* orthorhombic MnP: r2SCAN density ρ 5.78 g/cm^3, cohesive energy of the solid 3.87 eV atom⁻¹, total density of states (TDOS) at E$_F$ 0.469 per eV per atom [measured: density 5.71 g/cm³]
* pyrite-type MgSe$_2$ (space group Pa-3): r2SCAN density ρ 4.46 g/cm^3, formation energy ΔE$_{cp}$ relative to the most competing phases -12 meV per atom, cohesive energy of the solid 3.25 eV atom⁻¹
* In$_9$SnTe$_6$ (space group I4/m): r2SCAN+rVV10 density ρ 6.64 g/cm^3, formation energy ΔE$_{cp}$ relative to the most competing phases 91 meV per atom, cohesive energy of the solid 2.88 eV atom⁻¹, total density of states (TDOS) at E$_F$ 0.28 per eV per atom
* Mg$_3$TeO$_6$ (space group R-3): r2SCAN+rVV10 density ρ 4.50 g/cm^3, formation energy ΔE$_{cp}$ relative to the most competing phases -46 meV per atom, cohesive energy of the solid 4.90 eV atom⁻¹ [measured: density 4.47 g/cm³ (rhombohedral Mg3TeO6 type, X-ray density)]
* YZr$_4$Ru$_5$ (space group P4/mmm): r2SCAN density ρ 8.95 g/cm^3, formation energy ΔE$_{cp}$ relative to the most competing phases -5 meV per atom, cohesive energy of the solid 6.50 eV atom⁻¹, total density of states (TDOS) at E$_F$ 0.26 per eV per atom
* Ti$_4$TaN$_4$ (space group I4/m): LDA density ρ 7.75 g/cm^3, formation energy ΔE$_{cp}$ relative to the most competing phases 35 meV per atom, total density of states (TDOS) at E$_F$ 0.43 per eV per atom
* Cu$_2$CdSnTeS$_3$ (space group Cm): r2SCAN density ρ 5.20 g/cm^3, formation energy ΔE$_{cp}$ relative to the most competing phases 39 meV per atom, cohesive energy of the solid 3.34 eV atom⁻¹
* CaFe2P2 (space group I4/mmm): r2SCAN+rVV10 density ρ 4.53 g/cm^3, formation energy ΔE$_{cp}$ relative to the most competing phases -36 meV per atom, cohesive energy of the solid 4.59 eV atom⁻¹, total density of states (TDOS) at E$_F$ 0.10 per eV per atom
* Fe$_5$AlSi$_4$ (space group P4/mmm): r2SCAN density ρ 6.71 g/cm^3, formation energy ΔE$_{cp}$ relative to the most competing phases 18 meV per atom, cohesive energy of the solid 4.84 eV atom⁻¹, total density of states (TDOS) at E$_F$ 0.19 per eV per atom
* Ca$_7$Zn$_{24}$PtO$_{32}$ (space group P1): B3LYP density ρ 4.94 g/cm^3, formation energy ΔE$_{cp}$ relative to the most competing phases 107 meV per atom
* CrTi2F9 (space group P-3m1): r2SCAN density ρ 3.02 g/cm^3, cohesive energy of the solid 5.18 eV atom⁻¹
* TaCu$_{63}$ (space group Fm-3m): r2SCAN density ρ 9.38 g/cm^3, formation energy ΔE$_{cp}$ relative to the most competing phases 22 meV per atom, cohesive energy of the solid 3.94 eV atom⁻¹, total density of states (TDOS) at E$_F$ 0.39 per eV per atom
* RbSm$_2$CuSe$_4$ (space group Cmcm): r2SCAN density ρ 5.77 g/cm^3, formation energy ΔE$_{cp}$ relative to the most competing phases -25 meV per atom
* Zr$_7$TcO$_{16}$ (space group P1): r2SCAN density ρ 6.01 g/cm^3, formation energy ΔE$_{cp}$ relative to the most competing phases 51 meV per atom, cohesive energy of the solid 7.25 eV atom⁻¹
* Ti$_5$Te (space group C2/m), spin polarisation off: r2SCAN density ρ 5.73 g/cm^3, cohesive energy of the solid 4.52 eV atom⁻¹, total density of states (TDOS) at E$_F$ 0.842 per eV per atom
* HgIn2Se3 (space group R3m): r2SCAN+rVV10 density ρ 6.25 g/cm^3, formation energy ΔE$_{cp}$ relative to the most competing phases 127 meV per atom, cohesive energy of the solid 2.79 eV atom⁻¹
* anti-CdI2-type Ti$_2$O: r2SCAN+D4 density ρ 5.13 g/cm^3, formation energy ΔE$_{cp}$ relative to the most competing phases 9 meV per atom, total density of states (TDOS) at E$_F$ 0.31 per eV per atom [measured: density 5 g/cm³ (hexagonal, X-ray density)]
* Zn$_{15}$Sn$_{16}$BSb$_{32}$ (space group P-4): HSEsol density ρ 5.74 g/cm^3, formation energy ΔE$_{cp}$ relative to the most competing phases 33 meV per atom
* CrBe7Sn8Sb16 (space group I-4): HSEsol density ρ 5.64 g/cm^3, formation energy ΔE$_{cp}$ relative to the most competing phases 43 meV per atom
* Zr$_{12}$Fe$_{11}$Si$_{12}$ (space group Pm), spin polarisation off: r2SCAN density ρ 6.42 g/cm^3, cohesive energy of the solid 5.62 eV atom⁻¹, total density of states (TDOS) at E$_F$ 0.38 per eV per atom
* Ti$_3$NbN$_2$ (space group Cmcm): r2SCAN density ρ 5.80 g/cm^3, formation energy ΔE$_{cp}$ relative to the most competing phases 61 meV per atom, cohesive energy of the solid 6.35 eV atom⁻¹, total density of states (TDOS) at E$_F$ 0.42 per eV per atom
* Bi$_7$Ge$_8$TaTe$_{20}$ (space group Cm): r2SCAN+rVV10 density ρ 7.14 g/cm^3, formation energy ΔE$_{cp}$ relative to the most competing phases 80 meV per atom, cohesive energy of the solid 3.15 eV atom⁻¹
* La$_2$S$_3$ (space group Pnma): r2SCAN+rVV10 density ρ 4.98 g/cm^3, formation energy ΔE$_{cp}$ relative to the most competing phases -77 meV per atom, cohesive energy of the solid 6.08 eV atom⁻¹ [measured: density 4.93 g/cm³ (type A); La2S3 (phase not stated): cohesive energy 6.04 eV per atom (heats of formation)]
* Ba$_2$Nb$_5$O$_9$ (space group P4/mmm): PBEsol density ρ 6.99 g/cm^3, formation energy ΔE$_{cp}$ relative to the most competing phases -6 meV per atom, total density of states (TDOS) at E$_F$ 0.17 per eV per atom